1. monoclinic IrPS₃Se (C2/m, #12), isolated sheet, 1 layer: r2SCAN+D3(BJ)-ATM+SOC electron affinity (EA) 4.11 eV
2. monoclinic CoNi₂Se₄ (C2/m, #12): PBEsol+DMFT calculated Eg 0.00 eV
3. (110) cubic Ba₂EuReO₆ surface (Fm3̄m, #225), 8.9 Å film: DFT-HSE06 (remark: not the ground state) magnetic moment per atom 0.80 Bohr magnetons per atom
4. cubic ScZrIrAg (F4̄3m, #216), neutral Zr vacancy, 32-atom cell: DFT-HSE06 density of states N(E) averaged over approximately EF ± 0.4 eV 0.544 states/eV per atom
5. tetragonal H₄NI, I-site S, 1 in 8: mBEEF total spin moment per cell 1.001 μ_B, max. atomic spin moment ms 0.494 μ_B
6. monoclinic Zn₅Cd₃S₂Se₄Te₂ (Cm, #8): DFT-HSE06 excess enthalpy over a mechanical mixture of Amm2 Cd₄SSe₂Te and Amm2 Zn₄SSe₂Te 17.50 meV/atom
7. Lu2Sc2Cu4O4Se3S (I4mm): DFT-r2SCAN (remark: doubtful) mh* (harmonic average over directions) 0.663 m0
8. tetragonal Mg₄AlSn (P4/mmm, #123), Al-site Hg, 1 in 4: vdW-DF-C09 density of states N(E) averaged over approximately EF ± 0.4 eV 0.329 states/eV per atom
9. (100) orthorhombic In₂AlSb₃ surface (Pmmn, #59), 5.0 Å film: DFT-PBEsol (remark: doubtful) density of states N(E) averaged over approximately EF ± 0.2 eV 0.300 states/eV per atom
10. (101̄0) hexagonal Y₃NiGa₃Sn₂ surface (P6̄2m, #189), 6.2 Å film: SOGGA calculated Eg 0.00 eV
11. hexagonal Mg₃Pt₃Al₂ (P6₃/mcm, #193), neutral Pt self-interstitial, 32-atom cell: r2SCAN+rVV10 density of states N(E) averaged over approximately EF ± 0.4 eV 0.332 states/eV per atom
12. orthorhombic Sb₂S₃: r2SCAN+D3(BJ) conduction-band effective mass 0.41 m0